## ordered Zr0.5Ti0.5Se2 (P2/m), 2D sheet, 1 layer
PBE+D3(BJ) results
work function: 5.2 eV